Simulation summary

Within r²SCAN, Ce on Si's site in α-Si3N4 [P31c] (on the 6c site with 4 N neighbours at a mean 1.74 Å) (remark: this charge state isn't settled) is found to have a nearest-neighbour Ce–N distance, charge state +2 of 2.04 Å and a distance of the Ce atom from the lattice site, charge +2 of 0.48 Å.